Computed values

Task: estimate the r²SCAN result for Li2TiVO4 [P-1, triclinic].
Answer: magnetization M 0.00 Bohr magnetons per atom

Task: estimate the r2SCAN+rVV10 result for TiNbTe4 [P3m1, trigonal].
Answer: heat of formation -0.68 eV per atom

Q: What does HSE06 give for Ca2BrClF2 [P4mm, tetragonal]?
A: The computed direct gap E_g^dir is 6.79 eV.

Q: What does r²SCAN give for AgCu(NO2)2 [C2/m]?
A: The atomic volume is 12.4 Å³/atom.

Q: What does r²SCAN give for Y3Pd2Si [Pnma]?
A: The density is 6.24 g/cc, the energy above the lowest-energy combination of other phases is 36 meV/atom, the cohesive energy per atom is 5.08 eV per atom and the Fermi-level density of states is 0.72 per eV per atom.

Q: What does r2SCAN+U give for NaMn4O5 [Cm]?
A: The heat of formation is -1.96 eV per atom.

Task: estimate the r²SCAN result for MgFe2As2 [P2/c, monoclinic].
Answer: magnetization M 0.00 Bohr magnetons per atom

Q: What does r²SCAN give for CsAuSn2Sb [I4mm, tetragonal]?
A: The magnetization M is 0.00 Bohr magnetons per atom.

Q: What does PBE give for strontium orthosilicate (Sr2SiO4) [I4/mmm, tetragonal]?
A: The atomic volume is 12.3 Å³/atom.

Task: estimate the PBE result for Rb3Ag3As2 [R-3m].
Answer: density 4.83 g/cc, energy above the lowest-energy combination of other phases -57 meV/atom and cohesive energy per atom 2.33 eV per atom

Task: estimate the r2SCAN+rVV10 result for vanadium(II) fluoride (VF2) [P-31m, trigonal] (remark: the magnetic order is undecided).
Answer: largest site-resolved magnetic moment 2.27 Bohr magnetons, μ_0M_s 0.33 T and FM stabilisation energy against the most favourable competing order -61 meV per magnetic atom

Task: estimate the r2SCAN+U result for CrAsO4 [Pnma].
Answer: heat of formation -1.82 eV per atom
As measured, CrAsO4 (phase not stated) has a formation enthalpy of -1062.1 kJ/mol (298.15 K).